Simulation summary

Ta4Nb3Ru (P4/mmm); r2SCAN; CIELAB lightness L* 81; CIELAB a* 0.00; CIE 1976 b* coordinate 7; chroma C* 7
Cu₂La₄O (I4/mmm, tetragonal); r2SCAN; magnitude of C_Q(O) 1.98 MHz; O NQR frequency ν_NQR (highest line) 0.593 MHz
barium tetragermanate-type BaO₉Si₄ (P321, trigonal); r²SCAN shifted to the HSE06 gap; index of refraction at 589 nm for light polarized perpendicular to the c-axis 1.68; c-axis refractive index at 589 nm 1.66
Co₃NPt (Pm-3m, cubic); r2SCAN; DOS at the Fermi level (SOC included) 0.90 per eV per atom; SOC-corrected cohesive energy 4.79 eV per atom
FHNa₂ (R-3m, rhombohedral); r²SCAN + spin-orbit coupling; valence-band spin splitting 0.00 meV; spin-splitting coefficient α_VB 0.00 eV Å; conduction-band spin splitting Δ_c 0.00 meV; k-linear conduction-band spin-splitting coefficient 0.00 eV Å
BaPtIn4 (Pmma); r2SCAN; computed VBM–CBM gap 0.00 eV
Al₅Ni₂Zr₄ (P2/m, monoclinic); r2SCAN; ε_2^inter(3 eV) 16; ε_2^inter(5 eV) 8.9
Br₃Mo (P6₃/mcm, hexagonal); r²SCAN+U+rVV10; K/G 2.30; longitudinal wave velocity 2.19 km/s; v_t 1.15 km/s; average sound velocity 1.29 km/s; Debye temperature (Θ_D) 123 K; glass limit of κ_lat 0.26 W m⁻¹ K⁻¹
C₂H₆Te₂ (C2/c, monoclinic); r²SCAN+rVV10; Te 5p orbital occupancy per atom 4.0; occupied Te 5p band centre relative to the VBM -2.10 eV
MgPd₄Sc₂Zn (R-3m, rhombohedral); r2SCAN; ε_2^inter(0.5 eV) 47; ε_2^inter(0.75 eV) 20; ε_2^inter(1 eV) 8.0; ε_2^inter(1.25 eV) 4.2; ε_2^inter(1.5 eV) 2.9; ε_2^inter(2 eV) 7.5
K₂O₆PuSr₂ (C2/m, monoclinic); r²SCAN+U; energy above hull (E_hull) 48 meV/atom; ρ_calc 4.73 g/cm3
ClCs₆F₃H₂ (C2/m, monoclinic); r²SCAN+rVV10 shifted to the HSE06 gap; direct absorption onset at α = 1 μm⁻¹ 4.67 eV; computed absorption threshold measured from the band-gap energy 0.22 eV; direct absorption onset at α = 10 μm⁻¹ 4.86 eV; direct absorption coefficient at 589 nm 0.00 per μm; ideal solar conversion efficiency of a 0.5 micron thick PV cell without phonon-assisted absorption 0.0 %
AlCCrMn (P-3m1, trigonal); r2SCAN; average Bader volume per Cr atom 11.6 Å³; average Bader volume per Mn atom 11.1 Å³; average Bader volume per Al atom 12.4 Å³; average Bader volume per C atom 9.1 Å³
Fe₄Mg₃Mo₆O₂₄ (P-1, triclinic); HSE06; max abs(m) in Fe atomic spheres 3.38 μ_B; max abs(m) in Mo atomic spheres 0.46 μ_B
C₃ZnZr₄ (P6₃/mmc, hexagonal); r2SCAN; real relative permittivity (n² − k²) at 633 nm 3.8; absorptive part ε_2 of the complex permittivity for 633 nm light 9.8
Co₃W (P-6m2, hexagonal); r2SCAN; ΔE_f 0.30 eV per atom